First-principles data

At the DFT-r2SCAN level, Sr<sub>3</sub>Rh<sub>4</sub>Si<sub>4</sub> (space group No. 217) shows an atomic volume of 19.7 Å³/atom.
At the DFT-r2SCAN level, PtBe (space group No. 221) shows a crystal density of 14.96 g/cc, a cohesive energy (E<sub>coh</sub>) of 5.50 eV/atom and a DOS at the Fermi level of 0.406 per eV per atom.
According to r²SCAN+rVV10, Na<sub>12</sub>LiTl<sub>6</sub> (space group No. 148) has a resistivity–MFP product of 33.8 10⁻¹⁶ Ω m², a (ρλ)_min (best transport axis) of 33.7 10⁻¹⁶ Ω m², a resistivity scaling figure of merit ρ<sub>0</sub> × λ (worst axis) of 33.9 10⁻¹⁶ Ω m² and a current spin polarisation (positive for majority spin) of 0.00 %.
At the r²SCAN with independent particles and HSE06's gap, at long wavelengths level, α-BaZn<sub>2</sub>As<sub>2</sub> (space group No. 62) shows a Δn(ω→0) in the IPA of 0.116 and a static refractive index in the independent-particle approximation of 3.46.
According to r²SCANh, FeVMoO7 (space group P-1) has a calculated E<sub>gap</sub> of 3.28 eV.
According to DFT-r2SCAN, a (111)-oriented Cd<sub>11</sub>In surface (space group No. 141) (remark: perhaps lowered by a distortion) has a surface energy σ of 0.50 J/m^2.
At the DFT-HSE06 level, RbCuHfTe<sub>3</sub> (space group No. 11) shows an atomic volume of 32.3 Å³/atom.
According to DD-r²SCANH with spin-orbit coupling, AlAsO<sub>4</sub> (space group No. 82) has an E<sub>g</sub>^dir − E<sub>g</sub> (DD-r2SCANH) of 0.00 eV.
At the r²SCAN+rVV10 level, Dy<sub>6</sub>FeTe<sub>2</sub> (space group No. 189) shows a shear modulus G of 36 GPa and a Young's modulus of 90 GPa.
At the r²SCAN+rVV10 level, Bi<sub>3</sub>SbTe<sub>6</sub> (space group No. 166) shows an E<sub>form</sub> of -0.24 eV/atom.
According to Meep, on r²SCAN+rVV10 with the gap of HSE06, InSbSe (space group P-3m1) has a wire-grid polarizer extinction ratio at 193 nm of 15.3 dB and a 193 nm transmittance as a wire-grid polarizer of 29 %.
At the DFT-r2SCAN level, Zr<sub>4</sub>CuO<sub>2</sub> (space group No. 63) shows an ω<sub>p</sub>,mid/ω<sub>p</sub>,max (principal values) of 0.78, a total solar absorptance of a smooth, flat surface of 43 %, a visible light transmittance of a film 200 nm thick of 0.00 %, a plasmonic FOM (−Re ε/Im ε) at 555 nm of 0.06, a reflectance R at λ = 555 nm of 55 % and a variation of reflectance R with polarisation at 555 nm of 1 points.